According to DFT-r2SCAN, neutral antisite tantalum on the gold sublattice (TaAu) in tetragonal Au1 Ta3 (P4/mmm) (32-atom cell) has an electronic density of states near the Fermi level (within about 0.4 eV) of 0.830 states/eV per atom. According to DFT-PBEsol, substitutional gold on the silicon site (AuSi) (site 2 of 2) in α-Si3N4 (1 in 12) (remark: doubtful) has a M_tot per cell of 0.500 Bohr magnetons and a largest local spin magnetic moment μ_spin of 0.096 Bohr magnetons. According to HISS, a (001)-oriented surface of orthorhombic Cl3 Rb1 Sr1 (Pnma) (7.6 Å film) has a calculated lowest direct bandgap of 6.422 eV. According to DFT (LDA), monoclinic Br4 Mn1 Pb1 (P2/m) (remark: doubtful) has a hole effective mass m_h* harmonically averaged over directions of 1.522 m_0.